Compound & System & Functional & Remark & log₁₀[r_uptake(H-terminated Si)/r_uptake(SiO2)] at 250 °C & log₁₀[r_uptake(H-terminated Si)/r_uptake(SiO2)] at 400 °C & log₁₀[r_uptake(H-terminated Si)/r_uptake(SiO2)] at 550 °C \\
\hline
Si(100)-(2×1), with one H on each dimer atom versus amorphous SiO2 with 4.1 OH per nm² & initial uptake of MoCl5 after the inhibitor trimethoxy(propyl)silane (100 Pa; a layer with a one-molecule gap in each cell wherever it stays), precursor at 10 Pa & transition-state theory on HSE06-D3(BJ)//r2SCAN+rVV10 (no better than guessing on published processes) & r2SCAN+rVV10 missed its lab check on sticking probabilities; first steps on ideal surfaces, not a film's selectivity; one patch of a glass that a learned potential made; the slab has a lower form; this approach missed its lab check on selectivity; uptake on SiO2 may be too low & -1.2 & -1.0 & -0.7 \\